1. reaction Ru(Me-amd)2(CO)* → Ru(Me-amd)(CO)* + Me-amd* on Al/Ru-terminated RuAl(110), Me-amd: N,N'-dimethylacetamidinate: r2SCAN+rVV10//rev-vdW-DF2 (remark: this method puts whole depositions too far uphill; the slab's lower magnetic state isn't used) reaction energy (each species adsorbed separately) -0.02 eV
2. reaction Al(N(CH3)2)2Cl* → Al(N(CH3)2)2* + Cl* on Al/Cu-terminated θ-CuAl2(101): optB88-vdW//rev-vdW-DF2 (remark: this method puts whole depositions too far uphill) reaction energy (each species adsorbed separately) 0.60 eV
3. borosilicate glass with four B to 15 Si (modelled as Si30B8O72), reaction Si-O + NH3 → Si-NH2 + H-O of one molecule with one Si-O bond, mean over 3 typical bonds: r2SCAN+rVV10 (remark: this method missed its lab check on reaction energies; the glass is a bond-switching model) reaction energy (from the free gas and the empty glass, negative if favourable) 0.89 eV
4. SiH2I(ads) → SiHI(ads) + H(ads) on Ti5Si3(0001) with mixed Si/Ti termination: r2SCAN+rVV10//rev-vdW-DF2 (remark: not checked against measurements; run without spin, with rev-vdW-DF2's change with spin added; the program warned about an electronic state) reaction energy (each species adsorbed separately) -0.86 eV
5. loss of one I atom from adsorbed SiFI2 to the surface, forming SiFI* and I*, on Si-terminated Mo5Si3(110): RPBE//rev-vdW-DF2 (remark: not checked against measurements) reaction energy (each species adsorbed separately) -1.32 eV
6. scission of surface-bound CH3N(C)CHCNC into surface-bound CH3N(C)CHC and CN on Co(0001): rev-vdW-DF2 (remark: not checked against measurements) reaction energy (each species adsorbed separately) -0.48 eV
7. InGaZnO4 (amorphous), reaction In-O + NH3 → In-NH2 + H-O of one molecule with one In-O bond, one representative bond (d = 2.13 Å), attacked In with 5 O neighbours, leaving O with 1 Ga, 2 Zn and 1 In neighbours at 110°, 114°, 116° to the bond: r2SCAN+rVV10 (remark: this method missed its lab check on reaction energies; a learned potential made the glass; other bonds change too; the search is unsure in glasses with a metal) reaction energy (from the free gas and the empty glass, negative if favourable) 1.50 eV
8. bare Ge(100)-p(2×2), buckled-dimer reconstruction, reaction Ti(NMe2)3* → Ti(NMe2)2* + NMe2* (further dissociation; following Ti(NMe2)4 → Ti(NMe2)3* + NMe2*; the grafted Ti is bonded to one Ge of the surface), surface supercell of 1.28 nm²: HSE06-D3(BJ)//r2SCAN+rVV10 (remark: not checked against measurements; the reference surface isn't in its lowest form) reaction energy 3.12 eV, reaction energy (to the product, at the best site found) 1.33 eV
9. Y2O3 (amorphous), reaction Y-O + NH3 → Y-NH2 + H-O of one molecule with one Y-O bond, minimum over the sampled bonds of this type: rev-vdW-DF2 on r2SCAN+rVV10 geometries (remark: the same calculation in r2SCAN+rVV10 missed its lab check on reaction energies; a learned potential made the glass; the search is unsure in glasses with a metal; includes a lasting rearrangement of the glass) reaction energy (from the free gas and the empty glass, negative if favourable) -0.38 eV
10. a-SiOCN containing 11 at.% H (Si40O40N18C10H14 cell), reaction Si-O + CH3OH → Si-OCH3 + H-O of one molecule with one Si-O bond, minimum over the sampled bonds of this type: r2SCAN+rVV10 (remark: this method missed its lab check on reaction energies; the glass is a bond-switching model) reaction energy (from the free gas and the empty glass, negative if favourable) -0.93 eV
11. the reaction CH3N(CH3)CH2CHNCH2* → CH3N(CH3)CH2CHNCH* + H* on Al-terminated NiAl(100): r2SCAN+rVV10//rev-vdW-DF2 (remark: not checked against measurements) reaction energy (each species adsorbed separately) -0.09 eV
12. bare (10-10) surface of AlN, etch step *AlCl + HCl(g) → *AlCl-Cl + H (on 1 N), where Cl is shared with Al (HCl splitting its H-Cl bond; once the site has reacted with 1 HCl), in-plane cell area of 0.93 nm²: rev-vdW-DF2//r2SCAN+rVV10 (remark: not checked against measurements; other bonds change too; the product isn't quite the equation's) reaction energy (from the separated reactants to the product) -2.77 eV
13. hydroxylated α-phase Al2O3(0001) at 15.3 bridging OH per nm², reaction O-H* + O-Si(OH)3* → (O)2Si(OH)2* + H2O (condensation; following O-H* + SiCl4 → O-SiCl3* + HCl and then O-SiCl3* + H2O → O-SiCl2(OH)* + HCl and then O-SiCl2(OH)* + H2O → O-SiCl(OH)2* + HCl and then O-SiCl(OH)2* + H2O → O-Si(OH)3* + HCl; the grafted Si is bonded to one O of the surface), simulation cell of area 1.37 nm²: rev-vdW-DF2//r2SCAN+rVV10 (remark: not checked against measurements) reaction energy (to the separated products) 1.25 eV, reaction energy (to the separated products, at the best site found) 0.96 eV, reaction energy (to the adsorbed products, before desorption) 0.64 eV, desorption energy of the gaseous product 0.61 eV
14. Ru(10-10) whose terrace holds 1.1 F atoms per nm², etch step *RuF4 + *F → RuF5(g) (the Ru is an adatom, and takes F from the terrace), cell area 0.92 nm²: rev-vdW-DF2//r2SCAN+rVV10 (remark: not checked against measurements; its electronic state is in doubt; other bonds change too; r2SCAN+rVV10's magnetism here may be an artefact) reaction energy (to the adsorbed products, before desorption) 0.02 eV
15. the reaction CH3* → CH2* + H* on Si-terminated NbSi2(10-12) precovered with 11.7 Si per nm², 1.53 nm² cell: optB88-vdW//rev-vdW-DF2 (remark: not checked against measurements; the layer has a lower arrangement that the search missed) reaction energy (each species adsorbed separately) -0.05 eV
16. dissociation of adsorbed SiH2I2 into adsorbed SiHI2 and H on the Cl-covered, Si-terminated NiSi2(111) surface (8.7 Cl nm⁻²), A = 1.15 nm²: r2SCAN+rVV10//rev-vdW-DF2 (remark: not checked against measurements; the surface itself rearranges; an adsorbed state may be short-lived) reaction energy (each species adsorbed separately) 1.12 eV